{"formula": "substrate-free Hf0.5Zr0.5O2 film 6 cation layers thick, cut parallel to the (-111) plane of the monoclinic P21/c crystal", "case": "Hf and Zr in alternate planes, bare, doped with 1 La for Hf and 1 F for O per 44 Å² cell, dopants in the second cation layer", "xc": "LDA on r2SCAN+rVV10 geometries", "remark": "the same calculation in r2SCAN+rVV10 missed its lab check", "ΔE_seg referenced to the film's central layers (negative if exothermic) [eV per La]": -0.060}
{"formula": "reaction of Si(OH)2(CH3)(OSi(OH)3) with H2O2 in water to form Si(OH)2(CH3)(OOH) and Si(OH)4", "case": "1 M undissociated species in pure water, implicit solvent only", "xc": "r2SCAN-D4/SMD//B3LYP-D4", "remark": "checked against only a few measurements", "ΔG_rxn at 25 °C [kJ mol⁻¹]": 22.6}
{"formula": "hydroxylated m-ZrO2(-111) slab with 4.5 bridge-bonded OH per nm² of surface", "case": "Cl atom (in ClH2Si; bonded to Si, and to Zr of the surface) of the adsorbed product of the step O-H* + SiH2Cl2 → O-SiH2Cl* + HCl, areal coverage of 0.75 per square nanometer", "xc": "r2SCAN ΔSCF on r2SCAN+rVV10 geometries", "remark": "not checked against measurements; the product may have lower forms", "ΔBE(Cl 2p3/2) vs. Cl bonded to Si in SiH2Cl2(g) [eV]": -3.09, "initial-state term of ΔEB(Cl 2p3/2) relative to Cl attached to Si in SiH2Cl2 gas [eV]": -1.37, "final-state contribution to the Cl 2p3/2 core-level shift relative to Cl bonded to Si in gas-phase SiH2Cl2 [eV]": -1.72}
{"formula": "V_O + 2 H near the a-La2O3/a-SiO2 interface", "case": "at a depth of 6.0 Å in amorphous SiO2 from interface 1", "xc": "HSE06", "remark": "one site in one model; not checked against measurements", "passivation reaction energy referenced to H2 molecules, with the Fermi level at mid-gap of amorphous La2O3 (negative = exothermic) [eV]": -1.13}
{"formula": "unmodified copper (100)", "case": "ordered monolayer of the thiol C6HF5S (R-SH → RS* + ½ H2, R = pentafluorophenyl)", "xc": "optB88-vdW on rev-vdW-DF2 geometries", "remark": "not checked against measurements; without the metal adatoms that real thiolates bind; a small difference, which magnifies errors", "incremental reaction energy per added molecule (2.63 → 3.16 nm⁻², negative if exothermic) [eV]": -2.4, "incremental reaction energy per added molecule (3.16 → 3.94 nm⁻², negative if exothermic) [eV]": -2.5}
{"formula": "a-InGaO (In:Ga = 2:1)", "case": "O atom (bonded to 3 In and 1 Ga; 2.69 Å from the defect) at an O vacancy (charge +2; the missing O was bonded to 2 In and 2 Ga; nearest metals Ga at 2.3 Å, Ga at 2.3 Å, In at 2.4 Å, In at 2.4 Å and In at 3.6 Å)", "xc": "r2SCAN", "remark": "such values missed their lab check; a learned potential made the glass", "electric quadrupole coupling constant C_Q of the O-17 nucleus [MHz]": 2.63, "EFG tensor asymmetry": 0.69}
{"formula": "In-doped 3C-SiC (F-43m) with 3.7% of the C sites substituted (1.8×10²¹ cm⁻³)", "case": "periodic neutral impurities, r2SCAN lattice of the undoped host, spin-orbit coupling neglected", "xc": "HSE06 on r2SCAN geometries", "remark": "not checked against measurements; dopant states pin the Fermi level, so the carrier count is an estimate", "computed average energy of the lowest majority-spin dopant band in the gap above the VB edge [eV]": 0.85, "computed bottom of the lowest in-gap impurity band (majority spin) above the VBM [eV]": 0.61, "computed lowest majority-spin in-gap IB top above the VBM [eV]": 2.20, "lowest in-gap impurity-band filling (majority spin) [%]": 100}
{"formula": "m-HfO2", "case": "Ta–Lu complex (TaHf–LuHf), charge +1, spin 1/2, about C1 symmetry, nucleus: Ta with 7 O at 1.91 to 2.21 Å, part of the defect, 3.71 Å from the atom with the most spin", "xc": "PBEsol on HSE06 geometries", "remark": "transition-metal guests' couplings missed their lab check; the isotropic part lacks core polarization", "tantalum-181 axial hyperfine constant (A∥ − a)/2 [MHz]": 0.07}
{"formula": "amorphous multicomponent oxide with In, Ga and Zn cations in a mole ratio of 2:3:1", "case": "O atom (bonded to 3 In and 1 Zn; 2.87 Å from the defect) at interstitial H (charge -1; as a hydroxyl; nearest metals In at 2.6 Å, In at 2.7 Å, In at 2.7 Å, In at 2.8 Å and In at 2.9 Å)", "xc": "r2SCAN", "remark": "not checked against measurements; a learned potential made the glass; it may ionize in a larger cell; metals trap two of the electrons, and in HSE06 such forms are almost never as stable as charge +1; includes a lasting rearrangement of the glass; without the cell's charged background, about 0.2 eV higher per unit of positive charge; with the core hole its sign may differ", "O 1s BE shift (initial state only) vs. mean O BE of the defect-free film [eV]": 0.19, "O 1s BE shift (initial state only, same atom, defective minus pristine) [eV]": 0.13}
{"formula": "adsorbate-free CoSi2(111) cut to expose an intact Si-Co-Si sandwich layer", "case": "surface Co atom (bonded to 7 Si, and to Ta of the adsorbate; 0.4 Å below the adsorbate-free surface's top heavy atom) beside intact adsorbed TaF5, areal coverage of 0.91 per square nanometer", "xc": "PBEsol ΔSCF on r2SCAN+rVV10 geometries", "remark": "its lab check passed, but had no case like this; partly dissociated, with a bond stretched by over 18%; its calibration, in a metal, may not carry over", "Co 2p3/2 BE (vs. EF, one-point calibration to experiment) [eV]": 778.93}
{"formula": "tetragonal (P42/nmc) Hf0.5Zr0.5O2 with Ta on 12.5% of the cation sites and N on 6.25% of the anion sites", "case": "stress-free, one quasi-random Hf14Zr14Ta4O60N4 cell", "xc": "r2SCAN+rVV10", "remark": "the tetragonal cell is distorted, and is tetragonal only on average; the atoms moved further after the cell was relaxed, which leaves some stress", "mean Born charge of tantalum [e]": 5.99, "mean Born charge of hafnium [e]": 5.33, "mean Born charge of zirconium [e]": 5.44, "mean Born charge of oxygen [e]": -2.70, "mean Born charge of nitrogen [e]": -3.19}
{"formula": "Ru(0001), with a quarter layer of O in hcp hollows (2×2)", "case": "recoil ejection of O from the surface, O on top of the slab, bound to the surface by 3 O-Ru bonds, kicked 25° off the outward normal along a random unobstructed azimuth, 1.01 nm² lateral cell, 0 K", "xc": "r2SCAN molecular dynamics", "remark": "this method missed its lab check on differences between elements' cohesive energies; a weaker kick sends it skimming sideways, and might free it in the end", "critical recoil energy [eV]": 7.42, "ratio of the recoil energy threshold to the removal energy with atoms held fixed": 1.24}
{"formula": "ZnSnO3 in non-crystalline form", "case": "reaction Zn-O + HF → Zn-F + H-O of one molecule with one Zn-O bond, at one 2 Å bond picked for a low transition state and for a low product, with the attacked Zn bonded to 4 O, and the leaving O to 1 Zn and 2 Sn at angles of 102° and 117° to the bond", "xc": "rev-vdW-DF2 on r2SCAN+rVV10 geometries", "remark": "the same calculation in r2SCAN+rVV10 missed its lab check on reaction energies; a learned potential made the glass; other bonds change too; the search is unsure in glasses with a metal; the molecule falls apart with no barrier; the attacked bond doesn't fully break; includes a lasting rearrangement of the glass", "reaction energy relative to the gas-phase molecule and the pristine glass (negative = exothermic) [eV]": -1.21}
{"formula": "rutile SnO2", "sg": "P4_2/mnm", "case": "Sb–Ga complex (SbSn–GaSn), lowest formation energy configuration for each q", "xc": "HSE06", "remark": "the supercell may bias an open shell's anisotropy; not checked against measurements", "lowest eigenvalue of the elastic dipole tensor in charge state +1, with the Fermi level at the VBM (positive for lattice expansion) [eV]": -14.0, "intermediate principal value of the force dipole tensor (elastic dipole, positive for dilation of the crystal) in the +1 charge state, EF at the valence band top [eV]": -10.5, "highest principal component of the elastic dipole tensor, P_max (charge state +1, Fermi level at the valence band maximum, positive for expansion of the host) [eV]": -0.6}
{"formula": "Pt3Ge2", "sg": "Cmcm", "xc": "RPBE", "remark": "the lattice has imaginary phonons at 295 K in one or more functionals", "unit cell dimension a [angstrom]": 3.5626, "cell parameter along the b axis [angstrom]": 12.3889, "c [angstrom]": 7.6925}
{"formula": "SrTiO3 in non-crystalline form", "case": "reaction Ti-O + H2 → Ti-H + H-O of one molecule with one Ti-O bond, for cleavage of an individual 1.79 Å Ti–O bond chosen for a low-lying transition state, target Ti bearing 5 O, departing O shared by 1 Ti and 3 Sr at 108°, 119° and 131° to that bond", "xc": "transition-state theory on r2SCAN+rVV10", "remark": "not checked against measurements; a learned potential made the glass; other bonds change too; may be several orders of magnitude too high; the search is unsure in glasses with a metal; reducing the cations instead may be far more favourable; includes the molecule's move from another atom, where it may react more easily; the attacked bond doesn't fully break; no tunnelling or back reaction", "log₁₀ k (k in s⁻¹, from the reactant complex, 25 °C)": 6.7}
{"formula": "OH⁻-mediated Si–O bond scission in the SiO2 model cluster SiF3-OSiH3 in water", "case": "4 additional explicit water molecules, 1 M etchant, associative mechanism", "xc": "LC-ωPBE-D3(BJ)/SMD//B3LYP-D4", "remark": "this method missed its lab check; no saddle was found, so a constrained structure stands in for it; in ωB97M-V/SMD it lies below a neighboring minimum, so is no barrier from that side", "Gibbs energy of activation for TS1 measured from the separated reactants (Si-O formation and H transfer, 25 °C) [kJ mol⁻¹]": 32.4}
{"formula": "InAs", "sg": "F-43m", "case": "in shear on (001) along [110], other stresses relaxed", "xc": "r2SCAN", "shear force per unit deformed area at 21% shear strain [GPa]": 6.75, "shear force per unit deformed area at 24.5% shear strain [GPa]": 7.38, "shear force per unit deformed area at 28% shear strain [GPa]": 7.81, "shear force per unit deformed area at 31.5% shear strain [GPa]": 7.97, "shear force per unit deformed area at 35% shear strain [GPa]": 7.84, "shear force per unit deformed area at 38.5% shear strain [GPa]": 2.28}
{"formula": "lone Pt adatom on Pt(111) precovered with 0.25 ML of I", "xc": "PBEsol", "remark": "the same calculation in r2SCAN+rVV10 missed its lab check on metal adatoms; the added element's arrangement is assumed; one such structure, met by chance", "adsorption energy vs. the gas-phase atom in the incorporated or restructured geometry [eV]": -5.848}
{"formula": "a-InZnO (In:Zn = 1:2)", "case": "O atom (bonded to 2 In and 2 Zn; 3.24 Å from the defect) at an O vacancy (charge +2; the missing O was bonded to 3 Zn; nearest metals Zn at 2.1 Å, Zn at 2.2 Å, Zn at 2.8 Å, Zn at 2.8 Å and Zn at 3.2 Å)", "xc": "r2SCAN", "remark": "not checked against measurements; a learned potential made the glass; without the cell's charged background, about 0.2 eV higher per unit of positive charge; with the core hole its sign may differ", "O 1s BE shift (initial state only) vs. mean O BE of the defect-free film [eV]": 0.68, "O 1s BE shift (initial state only, same atom, defective minus pristine) [eV]": 0.39}
{"formula": "hydroxylated α-cristobalite SiO2(101) (single silanols, 4.9 OH/nm²)", "case": "reaction O-SiCl3* + H2O + pyridine → O-SiCl2(OH)* + pyridine·HCl (co-reactant's ligand exchange; following O-H* + SiCl4 → O-SiCl3* + HCl; the grafted Si is bonded to one O of the surface), 1.63 nm² supercell", "xc": "r2SCAN+rVV10", "remark": "this method missed its lab check on barriers; a higher saddle may lie on the way; the saddle covers only a later part of the step", "energy barrier relative to the adsorbed reactants [eV]": 0.14, "barrier height measured from the separated reactants [eV]": -1.59, "largest energy rise from any state to any later state along the reaction coordinate, including product desorption [eV]": 1.50}
{"formula": "Pb2ZrTiO6", "sg": "R3m", "case": "Ag atom occupying a Zr lattice site (AgZr)", "xc": "r2SCAN with HSE06 band edges", "zero-phonon line for electron capture in charge state -2 [eV]": 2.64, "lattice relaxation energy for electron capture by the -2 charge state [eV]": 0.96, "average vibrational quantum for electron capture by a centre of charge -2 [meV]": 60, "classical barrier for nonradiative electron capture in the -2 charge state [eV]": 0.73, "PL FWHM (300 K, electron capture, initial charge -2) [eV]": 0.62}
{"formula": "gaseous AlH2Cl", "case": "name: chlorodihydridoaluminium", "xc": "binary-encounter-Bethe (BEB) theory on G0W0 levels//ωB97X-D3(BJ)", "remark": "not checked against measurements", "rate coefficient for ionization by electron impact (Maxwell–Boltzmann distribution, k_BT_e = 2 eV) [m³/s]": 1.4e-16, "rate coefficient for ionization by electron impact (Maxwell–Boltzmann distribution, k_BT_e = 3 eV) [m³/s]": 1.4e-15, "rate coefficient for ionization by electron impact (Maxwell–Boltzmann distribution, k_BT_e = 5 eV) [m³/s]": 1e-14, "rate coefficient for ionization by electron impact (Maxwell–Boltzmann distribution, k_BT_e = 10 eV) [m³/s]": 5.5e-14}
{"formula": "diamond cubic Si", "sg": "Fd-3m", "case": "Sn–Pt complex (SnSi–PtSi), lowest formation energy configuration for each q", "xc": "r2SCAN", "relaxation volume ΔV_rel of the -1 charge state, Fermi energy at the valence band edge [Å^3]": 10.1, "relaxation volume ΔV_rel of the -1 charge state, Fermi energy at the conduction band edge [Å^3]": 12.9, "biaxial strain coefficient of the defect formation energy ((001) plane, tensile positive), lowest value over all orientations, charge state -1, Fermi energy at the valence-band edge [meV/%]": -132, "max. slope of formation energy vs. (001) biaxial tensile strain across orientational variants of the defect, q = -1, EF = VBM [meV/%]": -50, "strain derivative of the defect formation energy for uniaxial stress along [110] (tensile strain positive), charge state -1, EF at the VBM, minimum over defect orientations [meV/%]": -132, "upper limit over orientations of the formation energy vs. tensile strain slope, uniaxial stress along [110], charge -1, Fermi energy at the valence band edge [meV/%]": 9}
{"formula": "solid C4ClF10Sb (SMILES FC(F)(F)[C](F)(F)[Sb]([Cl])[C](F)(F)C(F)(F)F)", "case": "molecular solid, P21/c, 4 f.u. per primitive cell", "xc": "r2SCAN+rVV10//rev-vdW-DF2", "remark": "the same calculation in rev-vdW-DF2 missed its lab check on differences between like compounds; the crystal's bond lengths may be wrong, to judge by measurements", "static sublimation energy without vibrational contributions [kJ mol⁻¹]": 90.0, "Δ_subH at 298 K [kJ mol⁻¹]": 85.4}
{"formula": "Ga2O3 in non-crystalline form", "case": "one N2 molecule, lowest-energy site in one cell, centered 2.12 Å from the nearest atom of the pristine glass, shortest contact N–O 2.47 Å", "xc": "PBE0-D3(BJ) on r2SCAN+rVV10 geometries", "remark": "not checked against measurements; a learned potential made the glass", "incorporation energy E_inc (free-gas reference, negative means bound) [eV]": 0.93}
{"formula": "the product complex of the gas-phase reaction Ta(N(CH3)2)5 + SiH3OH → Ta(N(CH3)2)4(OSiH3) + HN(CH3)2", "case": "singlet; second reactant: a molecular model of a lone silanol, in its smallest model; surface modeled: silica", "xc": "PW6B95-D3(BJ)//ωB97X-D3(BJ)", "remark": "not checked against measurements", "relative enthalpy at 298 K (vs. separated reactants) [kJ mol⁻¹]": -132.8}
{"formula": "zircon-type HfSiO4", "case": "Si–P complex (SiHf–PSi), lowest formation energy configuration for each q", "xc": "r2SCAN", "remark": "its two charges lie on unlike sites or axes; not checked against measurements", "acceptor level (0/-) above Ev [eV]": 4.48, "pressure coefficient of ε(0/-1) − EV [meV/GPa]": 55, "pressure derivative of the (0/-1) level depth below the conduction-band minimum [meV/GPa]": -30}
{"formula": "4H-SiC", "case": "vanadium atom occupying a Si lattice site paired with a Be atom occupying a Si lattice site, 4H, charge -1, sites Si[4 C, 1.88–1.89 Å] and Si[4 C, 1.89–1.90 Å]", "xc": "r2SCAN", "remark": "such values missed their lab check", "mean initial-state Si 2p binding energy shift of 2 atoms at 3.4 Å from the defect centre, relative to the pristine crystal [eV]": -0.59, "Si 2p binding energy shift relative to defect-free bulk in the initial-state approximation (single atom 3.7 Å from the defect centre) [eV]": -0.52, "mean initial-state Si 2p binding energy shift of 2 atoms at 4.0 Å from the defect centre, relative to the pristine crystal [eV]": -0.61, "mean initial-state Si 2p binding energy shift of 2 atoms at 4.3 Å from the defect centre, relative to the pristine crystal [eV]": -0.58}
{"formula": "wurtzite AlN", "sg": "P63mc", "case": "Pd on Al's site, charge -1, spin 1, about Cs symmetry, nucleus: Al with 4 N at 1.89 to 1.91 Å, 4.94 Å from the atom with the most spin", "xc": "DD-PBE0 on HSE06 geometries", "quadrupole coupling constant CQ(²⁷Al) [MHz]": 1.41, "∫(ρ↑ − ρ↓) dV over the atom's Voronoi cell [electrons]": 0.005}
{"formula": "clean GaN (10-10) facet", "case": "reaction NH2N(CH3)2(g) → NH2* + N(CH3)2* (dissociative adsorption; NH2 goes to the N atom and N(CH3)2 to the Ga atom) at two top atoms that face each other across a trough (bare Ga and bare N), 1.32 nm² surface cell", "xc": "ωB97M-V//r2SCAN+rVV10", "remark": "not checked against measurements", "binding energy before reaction (negative if bound) [eV]": -2.34, "reaction energy ΔE, separated reactants → product [eV]": -1.66}
{"formula": "threefold-coordinated Ge site (two Ge neighbors, one O neighbor) with Br added to its dangling bond near the GeO2/Ge(001) boundary", "case": "in the germanium, 0.8 Å away from interface 1", "xc": "HISS", "remark": "one site in one model; the site was built around H, so may be tight; a lower structure may be missing; not checked against measurements", "passivation energy relative to Br2 molecules (negative if exothermic) with the Fermi level at Ge midgap [eV]": -0.89, "defect passivation energy with HBr as the reactant and 1/2 H2 as the byproduct (Fermi energy at the center of the germanium bandgap, negative if exothermic) [eV]": -0.32}